Li36Ni9Ge2O31 (C2), species: CO2 H2O by r2SCAN+U -> negative of the reaction energy for CO2 uptake 2.31 eV per molecule, CO2 uptake by weight in the first reaction step 15.5 %, negative of the reaction energy for H2O uptake 1.42 eV per molecule, H2O uptake by weight in the first reaction step 6.3 %